Simulation summary

[r2SCAN meta-GGA] Zr(C2O4)(OH)2 [#15]: mean Bader charge (Zr) = 2.77 e, mean Bader charge (H) = 0.64 e, mean Bader charge (C) = 1.75 e, mean Bader charge (O) = -1.26 e
[r2SCAN meta-GGA] Hf3TiZn2 [P4mm]: mean Bader charge (Ti) = 0.89 e, mean Bader charge (Zn) = -1.15 e
[r2SCAN+rVV10] GaPSe4 [#15]: mean Bader charge (Ga) = 1.10 e, mean Bader charge (P) = 0.51 e, mean Bader charge (Se) = -0.40 e
[r2SCAN meta-GGA] Ti3S4 [#12]: mean Bader charge (Ti) = 1.63 e, mean Bader charge (S) = -1.22 e
[r2SCAN+rVV10] Cs2LiHgBr5 [#36]: mean Bader charge (Cs) = 0.84 e, mean Bader charge (Li) = 0.90 e, mean Bader charge (Hg) = 0.77 e, mean Bader charge (Br) = -0.67 e
[r2SCAN+rVV10] CsRb2YI6 [R3]: mean Bader charge (Cs) = 0.82 e, mean Bader charge (Rb) = 0.84 e, mean Bader charge (Y) = 2.00 e, mean Bader charge (I) = -0.75 e
[r2SCAN meta-GGA] Hf2RhIn [#123]: mean Bader charge (Hf) = 1.20 e, mean Bader charge (Rh) = -1.58 e, mean Bader charge (In) = -0.82 e
[r2SCAN meta-GGA] Ta3CrB8 [#191]: mean Bader charge (Ta) = 1.54 e, mean Bader charge (Cr) = 1.10 e, mean Bader charge (B) = -0.71 e
[r2SCAN meta-GGA] Li4Hg [#87]: mean Bader charge (Li) = 0.84 e, mean Bader charge (Hg) = -3.37 e
[r2SCAN+rVV10] MgMo6Te6 [#12]: mean Bader charge (Mg) = 1.62 e, mean Bader charge (Mo) = 0.45 e, mean Bader charge (Te) = -0.72 e
[r2SCAN meta-GGA] CoPd2Sn4 [#166]: mean Bader charge (Co) = -0.20 e, mean Bader charge (Pd) = -0.76 e, mean Bader charge (Sn) = 0.43 e
[r2SCAN meta-GGA] BaCaAgZn [Amm2]: mean Bader charge (Ba) = 1.07 e, mean Bader charge (Ca) = 1.27 e, mean Bader charge (Ag) = -1.38 e, mean Bader charge (Zn) = -0.96 e
[r2SCAN meta-GGA] Fe6GeB2 [#71]: mean Bader charge (Fe) = 0.31 e, mean Bader charge (Ge) = -0.41 e, mean Bader charge (B) = -0.72 e
[r2SCAN meta-GGA] ordered Sn0.5Ge0.5F3 [#225]: mean Bader charge (Sn) = 1.79 e, mean Bader charge (Ge) = 2.81 e, mean Bader charge (F) = -0.77 e
[r2SCAN meta-GGA] Cr5MnCo6 [#65]: mean Bader charge (Cr) = 0.64 e, mean Bader charge (Mn) = 0.44 e, mean Bader charge (Co) = -0.60 e
[r2SCAN meta-GGA] half-Heusler TiCoSb [F-43m]: mean Bader charge (Ti) = 1.38 e, mean Bader charge (Co) = -0.94 e, mean Bader charge (Sb) = -0.44 e
[r2SCAN meta-GGA] ZrRhAl [P-62m]: mean Bader charge (Zr) = 1.58 e, mean Bader charge (Rh) = -2.81 e, mean Bader charge (Al) = 1.23 e
[r2SCAN+rVV10] Y4PdTeSe2 [#10]: mean Bader charge (Y) = 1.70 e, mean Bader charge (Pd) = -2.11 e, mean Bader charge (Te) = -1.52 e, mean Bader charge (Se) = -1.59 e
[r2SCAN meta-GGA] UAl3C3 [#194]: mean Bader charge (U) = 1.53 e, mean Bader charge (Al) = 2.34 e, mean Bader charge (C) = -2.85 e
[r2SCAN meta-GGA] Ca2Rh5AlSi2 [#127]: mean Bader charge (Ca) = 1.34 e, mean Bader charge (Rh) = -1.15 e, mean Bader charge (Al) = 1.52 e, mean Bader charge (Si) = 0.77 e
[r2SCAN meta-GGA] NiIrGa2 [#123]: mean Bader charge (Ni) = -0.31 e, mean Bader charge (Ir) = -0.93 e, mean Bader charge (Ga) = 0.62 e
[r2SCAN+rVV10] Ag3Bi3TiSe8 [#166]: mean Bader charge (Ag) = 0.42 e, mean Bader charge (Bi) = 1.11 e, mean Bader charge (Ti) = 1.76 e, mean Bader charge (Se) = -0.79 e
[r2SCAN meta-GGA] Y4Ru2CuZn [#166]: mean Bader charge (Y) = 1.51 e, mean Bader charge (Ru) = -2.01 e, mean Bader charge (Cu) = -1.09 e, mean Bader charge (Zn) = -0.92 e
[r2SCAN meta-GGA] CuMnS2 [#115]: mean Bader charge (Cu) = 0.63 e, mean Bader charge (Mn) = 1.25 e, mean Bader charge (S) = -0.94 e